First-principles data

| Formula | Case | Method | Remark | Change in electron barrier height at the top interface relative to the stoichiometric interface [eV] |
|---|---|---|---|---|
| a shorted capacitor of polar (Pca21) Hf0.5Zr0.5O2 (001) between Ta-ended TaN(111) electrodes | 8 cation planes thick, ordered alloy, rock-salt TaN strained to fit the film, abrupt single-domain model, polarization counted from cubic fluorite, with 1/2 O removed for each outermost cation at its top interface, polarized toward the top interface | TASK on r2SCAN+rVV10 geometries | not checked against measurements; an electrode reconstructed; an electrode reconstructed in the reference capacitor | -1.49 |